[r²SCAN] BiBaF6 (R-3m): electron occupation of the 5p subshell per barium atom = 6.0, VBM-referenced center of mass of the occupied Ba 5p partial DOS = -10.66 eV, electron occupation of the 6s subshell per bismuth atom = 1.5, VBM-referenced center of mass of the occupied Bi 6s partial DOS = -8.14 eV, electron occupation of the 6p subshell per bismuth atom = 0.9, VBM-referenced center of mass of the occupied Bi 6p partial DOS = -5.04 eV
[r²SCAN] Ta5P3 (Pnma): electron occupation of the 5d subshell per tantalum atom = 4.2, centroid of the occupied Ta 5d PDOS (EF = 0) = -3.38 eV, electron occupation of the 3p subshell per phosphorus atom = 3.6, centroid of the occupied P 3p PDOS (EF = 0) = -5.52 eV
[r²SCAN] EuRhP2O8 (C2/m): electron occupation of the 3p subshell per phosphorus atom = 1.0, centroid of the occupied P 3p PDOS (EF = 0) = -6.39 eV, electron occupation of the 2p subshell per oxygen atom = 4.9, centroid of the occupied O 2p PDOS (EF = 0) = -4.25 eV
[r²SCAN] Tb2CdGe2 (P4/mbm): electron occupation of the 5d subshell per terbium atom = 2.3, centroid of the occupied Tb 5d PDOS (EF = 0) = -2.33 eV, electron occupation of the 4d subshell per cadmium atom = 9.9, centroid of the occupied Cd 4d PDOS (EF = 0) = -9.18 eV, electron occupation of the 4s subshell per germanium atom = 1.4, centroid of the occupied Ge 4s PDOS (EF = 0) = -8.90 eV
[r2SCAN+rVV10] La5SbSe4 (Immm): electron occupation of the 5d subshell per lanthanum atom = 2.1, electron occupation of the 4f subshell per lanthanum atom = 0.2, centroid of the occupied La 4f PDOS (EF = 0) = -2.18 eV, electron occupation of the 5s subshell per antimony atom = 1.4, centroid of the occupied Sb 5s PDOS (EF = 0) = -9.38 eV, electron occupation of the 5p subshell per antimony atom = 3.6
[r²SCAN] Ga5Pt3Zr2 (Cmc21): electron occupation of the 4p subshell per gallium atom = 2.2, centroid of the occupied Ga 4p PDOS (EF = 0) = -3.72 eV
[r²SCAN] Cu3Mg4 (I4/mmm): electron occupation of the 3d subshell per copper atom = 9.8, centroid of the occupied Cu 3d PDOS (EF = 0) = -3.16 eV
[r²SCAN] NdAl3(BO3)4 (neodymium aluminum borate) (C2/c): electron occupation of the 2p subshell per oxygen atom = 5.0, VBM-referenced center of mass of the occupied O 2p partial DOS = -3.02 eV
[r2SCAN+U+rVV10] MoPbCl6 (C2/c): electron occupation of the 6s subshell per lead atom = 2.0, VBM-referenced center of mass of the occupied Pb 6s partial DOS = -6.50 eV, electron occupation of the 6p subshell per lead atom = 1.2, electron occupation of the 4d subshell per molybdenum atom = 4.4, electron occupation of the 3p subshell per chlorine atom = 5.4, VBM-referenced center of mass of the occupied Cl 3p partial DOS = -2.26 eV
[r²SCAN] Ga2Co15Sm2 (R-3m): electron occupation of the 5d subshell per samarium atom = 2.5, centroid of the occupied Sm 5d PDOS (EF = 0) = -2.70 eV, electron occupation of the 3d subshell per cobalt atom = 7.8, centroid of the occupied Co 3d PDOS (EF = 0) = -2.64 eV, electron occupation of the 4s subshell per gallium atom = 1.3, centroid of the occupied Ga 4s PDOS (EF = 0) = -7.50 eV
[r2SCAN+U] InNiNa2O4 (P2/m): electron occupation of the 2p subshell per oxygen atom = 5.1, centroid of the occupied O 2p PDOS (EF = 0) = -2.67 eV
[r²SCAN] URuSb2 (P4/nmm): electron occupation of the 6d subshell per uranium atom = 2.8, electron occupation of the 5f subshell per uranium atom = 3.0, centroid of the occupied U 5f PDOS (EF = 0) = -0.90 eV, electron occupation of the 4d subshell per ruthenium atom = 7.4, centroid of the occupied Ru 4d PDOS (EF = 0) = -2.51 eV, electron occupation of the 5s subshell per antimony atom = 1.5
[r2SCAN+rVV10] SnGa2BaS6 (C2/c): electron occupation of the 5p subshell per barium atom = 6.0, VBM-referenced center of mass of the occupied Ba 5p partial DOS = -11.39 eV, electron occupation of the 4s subshell per gallium atom = 0.9, VBM-referenced center of mass of the occupied Ga 4s partial DOS = -7.73 eV, electron occupation of the 4p subshell per gallium atom = 1.7, electron occupation of the 5s subshell per tin atom = 1.2
[r²SCAN] BAM (aluminium magnesium boride): electron occupation of the 3p subshell per aluminum atom = 1.3, centroid of the occupied Al 3p PDOS (EF = 0) = -9.75 eV, electron occupation of the 2p subshell per boron atom = 2.4, centroid of the occupied B 2p PDOS (EF = 0) = -6.94 eV
[r2SCAN+rVV10] Bi6RhNi (C2/m): electron occupation of the 6p subshell per bismuth atom = 3.2, centroid of the occupied Bi 6p PDOS (EF = 0) = -2.98 eV
[r²SCAN] half-Heusler SnCoNb: electron occupation of the 5p subshell per tin atom = 3.0, VBM-referenced center of mass of the occupied Sn 5p partial DOS = -2.56 eV
[r²SCAN] In3Zn2Y2 (Cmcm): electron occupation of the 5p subshell per indium atom = 2.7, centroid of the occupied In 5p PDOS (EF = 0) = -2.51 eV
[r2SCAN+rVV10] kesterite ZnCu2GeTe4: electron occupation of the 3d subshell per copper atom = 9.8, centroid of the occupied Cu 3d PDOS (EF = 0) = -2.59 eV, electron occupation of the 3d subshell per zinc atom = 10, centroid of the occupied Zn 3d PDOS (EF = 0) = -7.62 eV, electron occupation of the 4s subshell per germanium atom = 1.5, centroid of the occupied Ge 4s PDOS (EF = 0) = -9.82 eV
[r2SCAN+rVV10] C16H12BrNO2 (P-1): electron occupation of the 2p subshell per nitrogen atom = 3.3, VBM-referenced center of mass of the occupied N 2p partial DOS = -6.59 eV, electron occupation of the 4p subshell per bromine atom = 4.9, VBM-referenced center of mass of the occupied Br 4p partial DOS = -3.62 eV
[r²SCAN] Ag2Mg2TeO6 (C2/m): electron occupation of the 2p subshell per oxygen atom = 5.2, VBM-referenced center of mass of the occupied O 2p partial DOS = -3.53 eV
[r²SCAN] Ga3RhBa (Imma): electron occupation of the 4p subshell per gallium atom = 2.2, centroid of the occupied Ga 4p PDOS (EF = 0) = -3.05 eV
[r²SCAN] TiBa2PoO6 (Fm-3m): electron occupation of the 5p subshell per barium atom = 5.9, VBM-referenced center of mass of the occupied Ba 5p partial DOS = -11.80 eV, electron occupation of the 3d subshell per titanium atom = 2.0, VBM-referenced center of mass of the occupied Ti 3d partial DOS = -3.81 eV, electron occupation of the 6p subshell per polonium atom = 1.6, VBM-referenced center of mass of the occupied Po 6p partial DOS = -5.52 eV
[r²SCAN] Au5MgCa (I-4m2): electron occupation of the 5d subshell per gold atom = 9.8, centroid of the occupied Au 5d PDOS (EF = 0) = -4.59 eV
[r2SCAN+rVV10] ordered AgTe0.5SeS0.5 (Cc): electron occupation of the 4d subshell per silver atom = 9.8, VBM-referenced center of mass of the occupied Ag 4d partial DOS = -3.64 eV, electron occupation of the 5s subshell per tellurium atom = 1.9, VBM-referenced center of mass of the occupied Te 5s partial DOS = -12.34 eV, electron occupation of the 5p subshell per tellurium atom = 3.3, electron occupation of the 4p subshell per selenium atom = 4.6